Simulation summary

We ran r2SCAN on orthorhombic Al₂GaPAs₂ (Immm, orthorhombic) (2 GPa) and found that its density of states N(E) averaged over approximately EF ± 0.2 eV is 0.357 states/eV per atom.
When Nb4W3Mo (Pm) (-4.5% biaxial strain in the (001) plane, other dimensions held) is calculated with PBEsol, the density of states N(E) averaged over approximately EF ± 0.2 eV is 0.524 states/eV per atom.
When trigonal NbMoSe₂Te₂ (P3m1, trigonal) is calculated with rev-vdW-DF2, the density of states N(E) averaged over approximately EF ± 0.2 eV is 0.578 states/eV per atom.
We ran PBEsol on tetragonal AgAuSn (I4/mmm, tetragonal) (uniaxial strain ε = -3% along [110]) and found that its density of states N(E) averaged over approximately EF ± 0.2 eV is 0.345 states/eV per atom and its uniaxial stress (tension positive) is -3.069 GPa.
When tetragonal Ru₄PtNi₃ (P4/mmm, tetragonal) is calculated with r2SCAN, the density of states N(E) averaged over approximately EF ± 0.2 eV is 1.306 states/eV per atom.
We ran PBEsol on hexagonal BaSrV₂O₆ (P-6m2, hexagonal) (ferromagnetic (0001) sheets with alternating magnetization) (remark: doubtful: the cell may not be fully relaxed) and found that its density of states N(E) averaged over approximately EF ± 0.2 eV is 0.450 states/eV per atom and its relative energy vs. FM start is -2.48 meV per V atom.
We ran PBEsol on cubic Li₂CuBi (Fm-3m, cubic) (12 GPa) and found that its density of states N(E) averaged over approximately EF ± 0.2 eV is 0.285 states/eV per atom and its average band velocity magnitude at EF is 8.247 10⁵ m/s.
We ran PBE on orthorhombic Cu₆ZnBi (Pmm2, orthorhombic) (ε_biax = +2% in the (010) plane, all other strains zero) and found that its density of states N(E) averaged over approximately EF ± 0.2 eV is 0.303 states/eV per atom, its elastic strain energy is 6.885 meV/atom and its average in-plane stress (tensile positive) is 3.924 GPa.